DFT results

* Cs2PdSeTe (Cm), Br substituting for Te, 1 in 7: r2SCAN total spin moment per cell 1 Bohr magnetons, largest local spin magnetic moment μ_spin 0.402 Bohr magnetons
* Ga7Te10 (R32, no. 155), vanadium-on-tellurium substitution (site 4 of 5), 1/20 substitution: TASK total spin moment per cell 3 Bohr magnetons, largest local spin magnetic moment μ_spin 2.717 Bohr magnetons
* YInSe3 (R3m, no. 160), S_{Se} (next to 1 In), 1/21 substitution: rVV10 ΔE_sub -0.52 eV
* Ti6CuTe2, (10-10)-oriented film, ~12 Å thick, indexed on the ordered crystal's axes, outermost Ti replaced by V: r2SCAN (remark: doubtful) workfunction 3.62 eV
* ordered ZnS0.375Se0.5Te0.125 (Pm, no. 6), Se_{i}×, 32-atom cell, μi = μi(pure element): PBEsol+D3(BJ) (remark: doubtful: it includes the strain energy of another functional's geometry) defect formation energy 1.78 eV
* TiMo2(110) slab (I4/mmm, no. 139), film 4.4 angstroms in thickness: LDA mean density of states in a window of roughly ±0.2 eV centred on EF 1.649 states/eV per atom
* TaSi4C5 (P3m1, no. 156), Sb_{Ta}, 1/4 substitution: HSE06 ΔE_sub 3.32 eV
* ordered HfIrCoIn0.5Ga0.5 (P-4m2, no. 115), Tl_{In}, 1/4 substitution: GAM (remark: doubtful: it includes the strain energy of another functional's geometry) ΔE_sub 1.51 eV
* ScIrSn (P-62m, no. 189): r2SCAN unit cell dimension a 7.524 Å, c lattice constant 3.451 Å, ρ 10.48 g cm⁻³, mean nearest-neighbor separation 2.773 Å, shortest interatomic contact 2.700 Å
* RbTe (Pbam, no. 55), v_{Te}×, simulation box of 32 atoms: DD-PBE0 computed largest Eg near the Fermi energy 1.985 eV, computed occupied-unoccupied gap 1.985 eV
* MgPt5Ga (P4/mmm), neutral Mg vacancy, 28-atom cell: r2SCAN mean density of states in a window of roughly ±0.4 eV centred on EF 0.740 states/eV per atom
* Rb2RuI6 (Fm-3m), (111) surface, 19.1 Å film: HISS electron affinity 4.77 eV